Calculated properties

rutile SnO2 (P42/mnm), Zn on Sn's site, charge +2, spin 2, about C2v symmetry, nucleus: Sn with 6 O at 2.04 to 2.07 Å, 4.71 Å from the atom with the most spin, mean of 2 alike by HSE06 (remark: a lower, rearranged state exists; the isotropic part lacks core polarization) → A(¹¹⁹Sn) principal value (smallest in magnitude) 6.82 MHz, principal ¹¹⁹Sn hyperfine coupling constant of intermediate magnitude 7.01 MHz, largest-magnitude principal value of the ¹¹⁹Sn hyperfine tensor 7.29 MHz